Computed values

r2SCAN predicts that a Ga atom (bonded to 4 O; 3.30 Å from the defect) at an O vacancy (charge +2; the missing O was bonded to 2 In, 1 Ga and 1 Zn; nearest metals Zn at 2.2 Å, In at 2.5 Å, In at 2.6 Å, Ga at 3.0 Å and Ga at 3.3 Å) in low-density a-InGaZnO4 (ρ = 5.53 g/cm³) (remark: such values missed their lab check; a learned potential made the glass; includes a lasting rearrangement of the glass) has a NQCC C_Q for Ga-71 of -29.6 MHz and an asymmetry parameter of the nuclear quadrupole interaction of 0.63.
LAK on r²SCAN geometries gives a Ga atom (bonded to 4 O; 3.77 Å from the defect) at an O vacancy holding two H (charge 0; as two H on metals; the missing O was bonded to 2 Ga and 2 Zn; nearest metals Ga at 1.9 Å, Zn at 2.3 Å, Zn at 2.7 Å, Zn at 3.0 Å and Ga at 3.0 Å) in a-Ga-Zn-O (cation ratio Ga:Zn = 1:1) (remark: such values missed their lab check; a learned potential made the glass) a NQCC C_Q for Ga-71 of 14.0 MHz.
LAK on r²SCAN geometries predicts that a Ga atom (bonded to 5 O; 2.50 Å from the defect) at interstitial H (charge +1; as a hydroxyl; nearest metals Ga at 2.5 Å, In at 2.7 Å, Zn at 2.7 Å, In at 2.9 Å and Ga at 2.9 Å) in amorphous In-Ga-Zn oxide (In:Ga:Zn = 1:2:1) (remark: such values missed their lab check; a learned potential made the glass) has a NQCC C_Q for Ga-71 of -21.4 MHz.
r2SCAN gives a Ga atom (bonded to 4 O; 4.00 Å from the defect) at an O vacancy holding two H (charge 0; as two H on metals; the missing O was bonded to 2 In and 1 Ga; nearest metals Ga at 1.9 Å, In at 2.1 Å, In at 2.2 Å, Ga at 3.6 Å and In at 3.7 Å) in a-In-Ga-O (cation ratio In:Ga = 1:1) (remark: such values missed their lab check; a learned potential made the glass) a NQCC C_Q for Ga-71 of -10.0 MHz and an asymmetry parameter of the nuclear quadrupole interaction of 0.29.
LAK on r²SCAN geometries gives a Ga atom (bonded to 4 O; 2.25 Å from the defect) at an O vacancy holding two H (charge +2; as one H on metal and a hydroxyl; the missing O was bonded to 3 Ga; nearest metals Ga at 1.8 Å, Ga at 1.9 Å, Ga at 2.2 Å, Ga at 2.8 Å and Ga at 2.9 Å) in amorphous Ga2O3 (remark: such values missed their lab check; a learned potential made the glass) a NQCC C_Q for Ga-71 of 14.0 MHz.
HSE06 on r²SCAN geometries gives a Ga atom (with a share of the trapped electrons; neighbours O at 1.90, 1.98, 2.01 and 2.11 Å; nearest metal Ga at 2.61 Å; 1.56 Å from the defect) at an O vacancy (charge 0; the missing O was bonded to 3 Ga; nearest metals Ga at 1.4 Å, Ga at 1.6 Å, Ga at 2.3 Å, Ga at 3.4 Å and Zn at 3.4 Å) in amorphous Ga-Zn oxide (Ga:Zn = 2:1) (remark: such values missed their lab check; a learned potential made the glass) a NQCC C_Q for Ga-71 of -10.8 MHz and an asymmetry parameter of the nuclear quadrupole interaction of 0.50.
LAK on r²SCAN geometries predicts that a Ga atom (bonded to 5 O; 3.13 Å from the defect) at interstitial H (charge -1; as H on metal; nearest metals Ga at 1.5 Å, Ga at 2.8 Å, Ga at 3.1 Å, Ga at 3.3 Å and In at 3.4 Å) in a-In-Ga-O (cation ratio In:Ga = 1:5) (remark: such values missed their lab check; a learned potential made the glass; usually not the lowest form at this charge) has a NQCC C_Q for Ga-71 of 13.1 MHz.
HSE06 on r²SCAN geometries predicts that a Ga atom (bonded to 4 O; 3.08 Å from the defect) at interstitial H (charge +1; as a hydroxyl; nearest metals In at 2.4 Å, In at 2.5 Å, In at 2.6 Å, Ga at 3.1 Å and In at 3.1 Å) in amorphous In-Ga-Zn oxide (In:Ga:Zn = 3:1:1) (remark: such values missed their lab check; a learned potential made the glass) has a NQCC C_Q for Ga-71 of -19.4 MHz.